First-principles data

The (001) surface of Sn3Ge (I-42d) was studied in r²SCAN, where its adsorption energy of whole NH3 in r2SCAN equals -0.80 eV.